* ordered PbSe0.5S0.5 (space group #12): HSE06 density 7.804 g cm⁻³, mean nearest-neighbor separation 3.014 Å, lattice parameter a 14.24 Å, length of lattice vector b 4.291 Å, unit cell dimension c 7.432 Å, β (conventional cell) 100.0 degrees